Computed values

When the zirconium–zirconium complex (Zr_Al–Zr_Al) in wurtzite aluminum nitride [P63mc, #186] (lowest formation energy configuration for each q) is calculated with DFT-HSE06 (remark: not checked against measurements), the relaxation volume in charge state -1 with the Fermi level at the valence band maximum is 18.7 Å^3, the defect relaxation volume in charge state -1 at E_F = E_CBM is 11.7 Å^3, the strain derivative of the defect formation energy, dE_f/dε, for biaxial tension in the (001) plane, q = -1, E_F at the VBM is -681 meV/%, the strain sensitivity of the defect formation energy under [100] uniaxial tensile stress, signed minimum over orientations (q = -1, Fermi level at VBM) is -273 meV/% and the strain coefficient of the formation energy (tension positive) for uniaxial loading along [100] with free lateral relaxation, most positive over orientations, charge -1, Fermi level at E_V is -226 meV/%.
We ran r2SCAN-D4//ωB97X-D3(BJ) on the silyl-transfer reaction NiCl2 + SiHCl3 → Ni(SiCl3)Cl + HCl in the gas phase (remark: not checked against measurements; the saddle lies below the separated products) and found that its ΔH‡(298 K) relative to separated reactants on the triplet surface is 78.1 kJ mol⁻¹.
When a Ga vacancy with added 3 H near the interface of pseudomorphic Al0.25Ga0.75N on GaN(0001) (4.2 Å into the Al0.25Ga0.75N from interface 1, the Ga face, (0001), of GaN against Al0.25Ga0.75N) is calculated with DFT-r2SCAN (remark: one site in one model; not checked against measurements), the binding energy of 3 H relative to free atoms (positive = bound), in charge state 0 before and after is 13.84 eV, the binding energy relative to 3 free H atoms (positive if bound), Fermi level at mid-gap of GaN is 13.60 eV and the dissociation energy into 3 free H atoms, Fermi level at the CBM of GaN is 10.69 eV.
When the band of the Hf-O stretch of OH bonded to Hf (one mode per cell) at the reacting site after the step Hf-O-H* + Hf(NMe2)4 → Hf-O-Hf(NMe2)3* + HNMe2 (earlier: HfCl4 binds at O-H and loses Cl as HCl, then H2O replaces the grafted group's Cl with OH, releasing HCl (three times)) on (101) surface of α-cristobalite SiO2 with 4.9 Q³ silanols/nm² (cell covering 1.6 square nanometres) is calculated with r2SCAN+rVV10 (remark: such values missed their lab check in r2SCAN+rVV10; the product may have lower forms; less sure, as it couples to atoms that were held), the harmonic vibrational frequency is 621 1/cm and the harmonic band position after H → D exchange is 600 1/cm.
We ran DFT-HSE06 on interstitial K in 2H-MoTe2 [P63/mmc] (remark: a lower state may be missing; a less sure level; this method missed its lab check) and found that its ε(+1/0) − E_v is 1.08 eV and its E_c − ε(+1/0) is 0.13 eV.
We ran PBEsol at r2SCAN's lattice on the boron–nitrogen complex (B_Ga–N_i) in α-gallium(III) nitride (charge +2, Cs symmetry, local vibrational mode: the highest of 11, shared by the defect's B and N) and found that its harmonic frequency is 1332 1/cm.
We ran DFT-PBEsol on a cluster of 2 rhenium atoms on hydroxylated monoclinic HfO2(-111) with 2.3 terminal OH per nm² and 2.3 bridging OH per nm² (lowest-energy configuration found, surface reaction allowed) (remark: the same calculation in r2SCAN+rVV10 missed its lab check; may include a change of the surface itself; it reacts with the surface, and a lower structure may well be missing) and found that its E_b = [n E_adatom/slab − E_cluster/slab − (n − 1) E_slab]/n is 1.79 eV.
When a hydroxyl's O at interstitial H (charge +1) in a-In–Ga–Zn–O with cation ratio In:Ga:Zn = 2:3:1 is calculated with r2SCAN with half a core hole (remark: such values missed their lab check; a learned potential made the glass; some sites aren't minima in HSE06; some sites include a lasting rearrangement of the glass), the centroid energy E_c of the O K-edge X-ray absorption spectrum (integration window 528–548 eV, 1 eV broadening, measured ZnO peak as energy calibrant, largest value for 34 sites) is 540.87 eV, the 1-standard-deviation spread in the center of gravity of the O K-edge absorption spectrum over 34 sites is 0.37 eV, the O K-edge NEXAFS centroid position (528 to 548 eV, broadened by 1 eV, energy axis calibrated on the experimental ZnO peak, mean of the 4 absorbing sites with a first coordination shell of 2 Ga) is 540.35 eV, the O K-edge XAS centroid (528–548 eV, 1 eV broadening, calibrated to the measured ZnO peak), averaged over the 3 sites bonded to 2 In and 1 Zn is 540.14 eV, the O K-edge NEXAFS centroid position (528 to 548 eV, broadened by 1 eV, energy axis calibrated on the experimental ZnO peak, mean of the 6 absorbing sites with a first coordination shell of 3 In) is 539.77 eV and the O K-edge XAS centroid (528–548 eV, 1 eV broadening, calibrated to the measured ZnO peak), averaged over the 9 sites bonded to 1 In and 1 Ga is 540.24 eV.
We ran RPBE on rescaled r2SCAN geometries on a free-standing 0.44 nm thick (100) film of TaN [Fm-3m] (2 atomic layers) (remark: not checked against measurements) and found that its excess energy with respect to bulk at 0 K is 0.219 eV per atom and its surface excess energy based on nominal area at 0 K is 0.71 J m-2.
When Ru_2/m-WO3(001) (clean surface) (non-reacted adsorption configuration) is calculated with DFT-PBEsol (remark: the same calculation in r2SCAN+rVV10 missed its lab check; an atom lies within the surface; may include a change of the surface itself), the E_upright/heaped − E_flat is 1.14 eV.
We ran DFT-PBEsol on B1-phase AlN with Ga occupying 16.7% and Y occupying 16.7% of cation sites (cell and ions relaxed to zero stress, single Al32Ga8Y8N48 SQS cell) (remark: not checked against measurements) and found that its lattice constant a is 4.254 Å.
We ran LAK on r2SCAN geometries on an In atom (bonded to 5 O; to 6 O without the defect; 2.57 Å from the defect) at an O vacancy holding one H (charge -1; as H on metal; the missing O was bonded to 1 In, 1 Ga and 1 Zn; nearest metals Ga at 1.8 Å, Zn at 2.5 Å, In at 2.6 Å, Zn at 3.0 Å and In at 3.5 Å) in a-In–Ga–Zn–O with cation ratio In:Ga:Zn = 4:2:3 (remark: such values missed their lab check, which had only other elements; a learned potential made the glass; it may ionize in a larger cell; metals trap two of the electrons, and in HSE06 such forms are almost never as stable as charge +1) and found that its C_Q (e²qQ/h) of ¹¹⁵In is -183 MHz.
We ran DFT-HSE06 on interstitial C near the interface of SiO2 on the polar faces of 4H-SiC (model 3) (1.5 Å into the 4H-SiC from interface 1, the Si face, (0001), of 4H-SiC against SiO2, bonded to 2 C + 1 Si at charge +2, bonded to 1 C + 3 Si at charge -2) (remark: one site in one model) and found that its total spin magnetization in charge state +2 is 0.00 μ_B, its shortest bond length of the C atom, to C, charge state +2 is 1.467 Å and its intrinsic atomic orbital charge, C atom, q = +2 is -0.14 e.
We ran TASK on a Ga dangling bond (backed by three N) with Ge in place of the Ga near the interface of SiO2 on the polar faces of GaN (0.6 Å into the GaN from interface 1, the Ga face, (0001), of GaN against SiO2) (remark: one site in one model; the same calculation in HSE06 missed its lab check) and found that its defect transition level (+1/0) above E_V of GaN is 1.26 eV.
We ran DD-r2SCAN on the nitrogen–zirconium complex (N_O–Zr_Ga) in β-gallium(III) oxide (lowest formation energy configuration for each q) (remark: not checked against measurements) and found that its P_min (q = 0), lowest principal value of the elastic dipole tensor P_ij (P > 0 for expansion) is 12.3 eV, its P_2 (q = 0), elastic dipole tensor eigenvalue with P_1 ≤ P_2 ≤ P_3 (positive for expansion) is 13.4 eV and its largest eigenvalue of the defect force-dipole tensor at charge 0 (positive when the defect expands the lattice) is 15.6 eV.
We ran rev-vdW-DF2 on the reaction Ir(C2H4)2(acac)* → Ir(CH3C(O)CC(CH3)O)(C2H4)2* + H* on Ir(111) precovered with 5.0 C2H5 per nm² (1.61 nm² cell, acac: acetylacetonate) (remark: this method missed its lab check on clean surfaces' barriers; the barrier may be far too high, as the top wasn't joined to the reactant; any barrier to entering the layer is left out; no saddle, as the path falls straight to the products) and found that its peak energy of the proposed reaction pathway with respect to the gaseous reactant is 1.69 eV.